First-principles data

Within r2SCAN+rVV10, a free-standing (101) film of 8 cation layers cut from polar orthorhombic (Pca21) HfO2 (polar axis c, with 3 × (O replaced by NH) on each face per 36 Å² cell) (remark: not checked against measurements; includes the effect of the field from its faces' net charge; it may have no barrier to the lower form; only metastable) is found to have an E − E_min (E_min: lowest energy found for this film) of 51 meV per cation.